Computed values

## ZrCuGe$_2$ (P4/nmm)
LDA results
volume per atom: 15.7 Å3/atom

## CaMgAgEu (F$\bar{4}$3m)
HSE06 results
remark: not the ground state
volume per atom: 30.6 Å3/atom

## Ca$_3$YAl$_8$ (P3m1)
r²SCAN+SOC results
volume per atom: 20.9 Å3/atom

## RbMg$_4$P$_2$As (P4/mmm)
LDA results
volume per atom: 24.0 Å3/atom